compound & symmetry & system & method & remark & result \\
\hline
gas-phase ion-pair formation e⁻ + Si(allyl)Me3 → Si(allyl)Me2⁺ + CH3⁻ + e⁻ & - & - & B2GP-PLYP-D3(BJ)//ωB97X-D3(BJ) & not checked against measurements & thermochemical threshold at 0 K 9.74 eV \\
gaseous TaCl(NH2) & - & name: amidochlorotantalum & ωB97M-V//ωB97X-D3(BJ) & a ground state's spin is unsure; spin-contaminated & ΔE_relax (cation, neutral geometry → cation geometry) -0.27 eV; energy of the relaxed anion relative to the anion at the neutral geometry -0.11 eV \\
single Cu adatom on the W(110) surface whose outermost layer is one-quarter Ta & - & - & r²SCAN+rVV10 & the added element's arrangement is assumed & closest W separation at the energetically most favourable adsorption site 2.52 angstrom; perpendicular height over the clean surface's highest atom, in the most favorable site 1.80 angstrom; q_Bader at the most stable adsorption site -0.27 e; unsigned Hirshfeld spin moment of the adatom in its ground-state adsorption site 0.00 μ_B \\
amorphous In-Ga-Zn-O (In:Ga:Zn = 4:1:1) & - & O atom (of a hydroxyl; neighbours In at 2.10 Å (which has 5 O), In at 2.13 Å (5 O); H at 1.014 Å; 1.01 Å from the defect) at interstitial H (charge -1; as a hydroxyl; nearest metals In at 2.4 Å, In at 2.4 Å, In at 2.5 Å, In at 2.9 Å and Ga at 3.0 Å) & HSE06 ΔSCF on r²SCAN geometries & a learned potential made the glass; metals trap two of the electrons, and in HSE06 such forms are almost never as stable as charge +1; includes a lasting rearrangement of the glass; without the cell's charged background, about 0.2 eV higher per unit of positive charge & O 1s XPS binding energy shift vs. the mean over O atoms in the defect-free film 1.22 eV \\
CoSi2 & Fm-3m & Ru on Co's site & DFT-r2SCAN & not checked against measurements & formation energy above that of the most favorable Ru site, at the Co-rich extreme where the formation energy of a native defect falls to zero 0.50 eV; formation energy above that of the most favorable Ru site, at the Si-rich extreme where the formation energy of a native defect falls to zero 0.00 eV; formation energy above that of the most favorable Ru site, for chemical potentials at the middle of their allowed range 0.03 eV \\
H interstitial in 1:4:1 (In:Ga:Zn) amorphous In-Ga-Zn oxide & - & 174-atom sample no. 8 & DD-PBE0 + transition-state theory with r²SCAN prefactors & a learned potential made the glass; the activation energy is too high, to judge by measurements & common logarithm of the defect's effective diffusion coefficient in cm² s⁻¹, 100 °C, E_F = E_C, trapping at charge -1 included -25.5; common logarithm of the defect's effective diffusion coefficient in cm² s⁻¹, 200 °C, E_F = E_C, trapping at charge -1 included -20.1; common logarithm of the defect's effective diffusion coefficient in cm² s⁻¹, 300 °C, E_F = E_C, trapping at charge -1 included -16.6; common logarithm of the defect's effective diffusion coefficient in cm² s⁻¹, 400 °C, E_F = E_C, trapping at charge -1 included -14.2 \\
amorphous In-Ga-Zn-O (In:Ga:Zn = 3:1:2) & - & O atom (neighbours Ga at 1.86 Å (which has 4 O), Ga at 1.96 Å (4 O), In at 2.27 Å (5 O), In at 2.57 Å (6 O); 2.08 Å from the defect) at an O vacancy (charge 0; the missing O was bonded to 1 In, 2 Ga and 1 Zn; nearest metals In at 1.7 Å, Ga at 2.0 Å, Zn at 2.1 Å, Ga at 2.2 Å and In at 3.7 Å) & r²SCAN ΔSCF & not checked against measurements; a learned potential made the glass; it may ionize in a larger cell & O 1s XPS binding energy shift vs. the mean over O atoms in the defect-free film 0.28 eV \\
gas-phase reaction GaH2F → GaHF + H & - & - & a collision-limit estimate on r²SCAN-D4//PBE0-D3(BJ) & not checked against measurements & upper limit of log10 k∞ (k∞ in s⁻¹) at 200 °C -18.1; upper limit of log10 k∞ (k∞ in s⁻¹) at 300 °C -12.0; upper limit of log10 k∞ (k∞ in s⁻¹) at 400 °C -7.7 \\
a single Ir adatom on Cu(100) under 1.5% of biaxial compression & - & - & RPBE & not checked against measurements & adatom migration barrier for hopping in the most favorable direction 1.059 eV; adatom–surface atom exchange barrier, E_ex 0.758 eV \\
gaseous tantalum pentafluoride (TaF5) & - & F atom (bonded to Ta; F-Ta 1.88 Å; one of 2 alike), isolated molecule & r²SCAN on r²SCAN+rVV10 geometries & - & ground-state QTAIM charge of F -0.64 e; Bader atomic charge q(F) in the core-hole final state, hole charge counted 0.07 e \\
an intermediate of the gas-phase silylation RhCl(CO)2 + Si2Cl6 → Rh(SiCl3)(CO)2 + SiCl4 & - & singlet, whose only reacting bonds are the old Rh-Cl and the new Rh-Si & ωB97X-D3(BJ) & - & Rh-Cl bond length (bond that breaks during the reaction) 2.29 angstrom; rhodium-chlorine bond order from Mayer analysis for the bond that the reaction breaks 0.98; length of the silicon–silicon bond that breaks during the reaction 3.22 angstrom; Si–Si Mayer bond order (breaking bond) 0.09; Rh-Si bond distance (bond that forms during the reaction) 2.30 angstrom; Mayer bond order of the new Rh–Si bond made by the reaction 0.85 \\
hydrogen-passivated silicon (001) surface with 2×1 periodicity & - & reaction Cl(g) + H* → HCl(g) (abstraction by a radical) at a surface Si atom, 2.36 nm² cell & rev-vdW-DF2//r²SCAN+rVV10 & not checked against measurements; an electron probably moves on adsorption; other bonds change too; the surface has already gained unpaired spins & pre-reaction adsorption energy, negative when bound -1.81 eV \\